First-principles data

Q: What does r²SCAN on r²SCAN+rVV10 geometries give for a surface Ir atom (bonded to 9 Ir, and to C of the adsorbate; 1.2 Å below the adsorbate-free surface's top heavy atom; one of 2 alike) beside reacted GaMe3 (split into CH3Ga (on Ir) and 2 × CH3 (on Ir)) on Ir(111) slab with a p(2×2) array of O adatoms in threefold fcc positions (¼ monolayer) (coverage = 0.98/nm2) (remark: other products may be lower)?
A: The Bader charge on Ir in the ground state is 0.09 e and the Bader charge on core-ionised Ir, counting the hole's positive charge is -0.10 e.